Formula & Space group & Functional & a [Å] & b-axis lattice constant [Å] & Length of lattice vector c [Å] & Volumetric mass density [g/cm³] & Mean distance to the closest neighbouring atom [Å] & Shortest W–neighbor distance in the first coordination shell [Å] \\
\hline
O4 Ti1 W1 & No. 65 & DFT (PBE) & 6.684 & 6.924 & 2.876 & 7.378 & 1.992 & 1.974 \\